Calculated properties

HSE06 hybrid DFT run on tantalum-oxygen glass (28.6 at.% Ta and 71.4 at.% O), C incorporated on the O site (CO) (remark: this method failed its lab check; a learned potential made the glass; often metastable) finished: σ[ε(+1/0)] over sites, level referenced to the VBM = 0.56 eV, σ[ε(0/-1)] over sites, level referenced to the VBM = 0.39 eV, σ[ε(+1/-1)] over sites, level referenced to the VBM = 0.28 eV
HSE06 hybrid DFT run on hafnium-oxygen glass (33.3 at.% Hf and 66.7 at.% O), Pb incorporated on the Hf site (PbHf) (remark: this method failed its lab check; a learned potential made the glass) finished: σ[ε(+1/0)] over sites, level referenced to the VBM = 0.16 eV, σ[ε(0/-1)] over sites, level referenced to the VBM = 0.24 eV, σ[ε(-1/-2)] over sites, level referenced to the VBM = 0.31 eV, σ[ε(0/-2)] over sites, level referenced to the VBM = 0.23 eV
HSE06 hybrid DFT run on Si3N4 glass, P incorporated on the Si site (PSi) (remark: this method failed its lab check in oxides; a learned potential made the glass; the carrier often lies away from the defect) finished: σ[ε(+1/0)] over sites, level referenced to the VBM = 0.50 eV
HSE06 hybrid DFT run on silicon-nitrogen-oxygen glass (40 at.% Si, 40 at.% N and 20 at.% O), Ru incorporated on the Si site (RuSi) (remark: this method failed its lab check in oxides; a learned potential made the glass) finished: σ[ε(+1/0)] over sites, level referenced to the VBM = 0.47 eV, σ[ε(0/-1)] over sites, level referenced to the VBM = 0.45 eV, σ[ε(-1/-2)] over sites, level referenced to the VBM = 0.48 eV
HSE06 hybrid DFT run on lanthanum-silicon-oxygen glass (18.2 at.% La, 18.2 at.% Si and 63.6 at.% O), Al incorporated on the Si site (AlSi) (remark: this method failed its lab check; a learned potential made the glass; the carrier often lies away from the defect) finished: σ[ε(0/-1)] over sites, level referenced to the VBM = 0.17 eV
HSE06 hybrid DFT run on hafnium-silicon-oxygen glass (16.7 at.% Hf, 16.7 at.% Si and 66.7 at.% O), Sb incorporated on the Hf site (SbHf) (remark: this method failed its lab check; a learned potential made the glass) finished: σ[ε(+1/0)] over sites, level referenced to the VBM = 0.25 eV, σ[ε(0/-1)] over sites, level referenced to the VBM = 0.29 eV, σ[ε(+1/-1)] over sites, level referenced to the VBM = 0.25 eV
HSE06 hybrid DFT run on aluminum-hafnium-oxygen glass (25 at.% Al, 12.5 at.% Hf and 62.5 at.% O), interstitial K (K_{i}) (remark: this method failed its lab check; a learned potential made the glass; the carrier often lies away from the defect) finished: σ[ε(+1/0)] over sites, level referenced to the VBM = 0.40 eV